DFT results

PbFe₂TiO₆ [R3, rhombohedral]
functional: MACE-MPA-0 (machine-learned potential)
V/N: 12.1 Å^3/atom